Computed values

According to vdW-DF-cx, Zr4Li (C2/m) has a D(E) averaged from about 0.2 eV below to about 0.2 eV above EF of 1.082 states/eV per atom.
According to r²SCAN+rVV10, B₂PAs (I4̄2d) (+0.8% uniaxial strain parallel to [001]) has a cell volume per atom of 13 A^3/atom.
At the PBEsol level, Nb₅Ni (Cmmm) (+2% strain along the [001] axis, no transverse cell relaxation) shows a D(E) averaged from about 0.2 eV below to about 0.2 eV above EF of 1.019 states/eV per atom, a strain-induced change in total energy of 4.732 meV atom⁻¹ and a uniaxial stress (tension positive) of 5.280 GPa.
According to HSE06, Hg₃Zn₅S₇Se (P3m1) has a computed minimum direct energy gap of 1.391 eV and an orientationally averaged effective hole mass (harmonic average) of 0.486 m_0.